First-principles data

Formula & Space group & Theory & Remark & Largest single-site spin moment (m_max) [μ_B] \\
\hline
PbMn₂O₆ & P3̄1m & DFT-HSE06 & not the ground state & 2.688 \\